1. CH6O8P2Pu (space group P21/c): r2SCAN+rVV10 magnetic moment 0.2 μB/atom
2. AuPtY (space group Cmcm): r²SCAN absorption of a small sphere in water (400 to 700 nm) 15 μm²/μm³, absorption of a small sphere in water (700 to 1350 nm) 7.5 μm²/μm³
3. AgNi2Sc8 (space group C2/m): r²SCAN (remark: metallic, and in good metals electrons carry most of the heat) bulk over shear modulus 2.84, longitudinal sound speed 4.89 km/s, transverse sound speed 2.39 km/s, mean sound speed 2.69 km/s, Debye temperature 290 K, minimum lattice thermal conductivity 0.71 W/(m K)
4. CuAu2GeTe4 (space group I-4): r2SCAN+rVV10 electrons per atom (filled shells, Ge 4p) 2.4, electrons per atom (filled shells, Te 5s) 1.8, band centre from the Fermi level (filled shells, Te 5s) -11.73 eV, electrons per atom (filled shells, Te 5p) 4.4, band centre from the Fermi level (filled shells, Te 5p) -3.30 eV
5. Ni3Au2Ga2 (space group R-3m): r²SCAN width of hyperbolic range 0.00 eV, mean interband ε2 from 800 to 2500 nm 29
6. Ac2PuO6 (space group Pnnm): HSE06 calculated band gap 2.8 eV
7. F6RuY (space group C2/m): r²SCAN gap slope with pressure 16.4 meV/GPa, calculated gap slope with log volume -0.23 eV, calculated least direct gap slope with log volume -0.23 eV, log moment slope with log volume 0.01, hydrostatic bulk modulus 14.0 GPa
8. AuCs2OZn (space group P21/m): r2SCAN+rVV10 wavelength (dip in reflectance) 560 nm, reflectance (dip in reflectance) 21 %